Computed values

ωB97M-V//r2SCAN+rVV10 predicts that CH₄ adsorbate on the (101) surface of α-cristobalite SiO₂ bearing 2.4 Me3SiO– and 2.4 OH groups per nm² (molecular adsorption, coverage 0.61 nm⁻²) (remark: not checked against measurements; one of several forms of this termination) has an energy of adsorption, negative when adsorption is favorable of -0.24 eV.
RPA+rSE@PBEsol//r2SCAN+rVV10 predicts that Al(CH3)3 on mono-H-terminated Si(100)-2×1 (one H per dimer atom) (molecular adsorption, coverage 0.85 nm⁻²) (remark: not checked against measurements; counts from the monomer, though the vapour can be largely dimers) has an energy of adsorption, negative when adsorption is favorable of -0.53 eV.